{"formula": "Sc3Ru2Co(010)", "sg": "Cmmm, orthorhombic", "case": "13.3 Å film", "xc": "BEEF-vdW", "WF [eV]": 4.33}
{"formula": "Pd7BiTe2(100)", "sg": "I4/mmm, tetragonal", "case": "6.5 Å film", "xc": "HSE06", "WF [eV]": 4.59}
{"formula": "W3MoCr2", "sg": "P4/mmm", "case": "(101) surface, 11.6 Å film", "xc": "LDA", "WF [eV]": 4.44}
{"formula": "Ta2NbWC4(110)", "sg": "P4mm, tetragonal", "case": "8.8 Å film", "xc": "PBEsol", "WF [eV]": 3.85}
{"formula": "LiMgPdSn(110)", "sg": "F-43m, cubic", "case": "4.5 Å film", "xc": "LDA", "WF [eV]": 4.01}
{"formula": "Hf3Zn2(110)", "sg": "P4/mmm, tetragonal", "case": "6.8 Å film", "xc": "HSE06", "WF [eV]": 4.22}
{"formula": "LaNiSiN(100)", "sg": "P4/nmm, tetragonal", "case": "5.7 Å film", "xc": "BEEF-vdW", "WF [eV]": 3.33}
{"formula": "MnAuCuAl(110)", "sg": "F-43m, cubic", "case": "4.3 Å film", "xc": "LDA", "WF [eV]": 4.69}
{"formula": "Sc3SiN", "case": "(100) film, about 9 Å thick (on the ordered crystal's own axes), with In for the outermost Sc", "xc": "WC", "WF [eV]": 3.92}
{"formula": "ZrTi6Sb6(10-11)", "sg": "P6/mmm, hexagonal", "case": "12.9 Å film", "xc": "r2SCAN", "WF [eV]": 4.07}
{"formula": "CaIn2SnBi2", "sg": "Pmc21", "case": "(110) surface, 8.6 Å film", "xc": "N12", "WF [eV]": 3.19}
{"formula": "Sc3Ru2IrAl3(10-10)", "sg": "P-62m, hexagonal", "case": "11.7 Å film", "xc": "rev-vdW-DF2", "WF [eV]": 3.58}